When nitrogen incorporated in place of oxygen in a low-density amorphous InGaZnO$_4$ network (mass density 5.53 g/cm³) (charge 0, with N bonded to Ga at 1.87 Å, Zn at 1.95 Å, In at 2.17 Å) is calculated with r2SCAN meta-GGA (remark: a learned potential made the glass), the atoms-in-molecules (AIM) charge on that nitrogen atom is -1.18 e.